Task: estimate the r2SCAN result for Sr_Na in AsBeNa (space group P6_3/mmc, hexagonal) (1 in 8).
Answer: substitution energy E_sub -0.3 eV